DFT results

AgHg2GaS4 (I-42m), (110) surface, ending in AgGaS2 over S, from the bulk band edges; r²SCAN; electron affinity: 5.31 eV
antifluorite Rb2Se (110) surface, Rb2Se-terminated, with Rb2Se beneath, from the bulk band edges; HSE06; electron affinity: 1.38 eV